compound & symmetry & theory & average volume per atom [Å³/atom] \\
\hline
ReMo2S5Se & Cm & DFT (LDA) & 17.1 \\
Pt$_6$SiGe$_2$ & P-6 & PET-OMAD-S (machine-learned potential) & 14.9 \\
BaHfN2 & R3m & DFT-PBEsol & 19.4 \\
BaGaSn$_4$ & P3m1 & SevenNet-0 (machine-learned potential) & 29.7 \\